With DFT-PBEsol, we obtain for LiAgTaNbO$_6$ (R3) (remark: doubtful) a CBM effective mass of 1.29 m_e.
With rev-vdW-DF2, we obtain for SiCO$_4$ (Cmmm) a CBM effective mass of 0.44 m_e.
With LAK, we obtain for Zn$_5$S$_3$SeTe (Imm2) (-1% biaxial strain in the (001) plane) a CBM effective mass of 0.18 m_e.
Calculations on Sr$_2$ZrSnO$_6$ (strontium zirconium tin oxide) (P4/m) (-1% biaxial strain in the (110) plane) with DFT-PBEsol yield a CBM effective mass of 0.45 m_e.
With DFT (LDA), we obtain for PbHgSe$_2$ (lead mercury selenide) (Cm) a CBM effective mass of 1.02 m_e.
Calculations on Ga$_3$AlAs$_4$ (gallium aluminum arsenide) (Pmm2) (on the lattice of Ga3AlP4) with DFT-PBEsol (remark: doubtful) yield a CBM effective mass of 0.34 m_e.
Calculations on Hf4Ti2SiGeO16 (P-4m2) with DFT-PBEsol yield a CBM effective mass of 1.73 m_e.
With PW91, we obtain for Ge2InSbTe5 (Cm) (remark: doubtful: the gap is so narrow that the bands may be inverted) a CBM effective mass of 0.29 m_e.